Computed values

amorphous ternary oxide containing indium and zinc in a mole ratio of 1 to 5, Zn atom (bonded to 4 O at 1.93 to 2.06 Å), defect-free, melt-quenched sample 5 by HSE06 on r²SCAN geometries (remark: such values missed their lab check; a learned potential made the glass) → QCC C_Q for Zn-67 -19.3 MHz
Co-doped wurtzite ZnO with Co on 8.33% of cation sites, fully relaxed Zn$_{44}$Co$_4$O$_{48}$ supercell, one special quasi-random structure by r²SCAN+rVV10 (remark: the same calculation in HSE06 missed its lab check; a structure has almost no gap, so the k-mesh may be too coarse) → calculated bandgap energy (counting any defect levels) 0.03 eV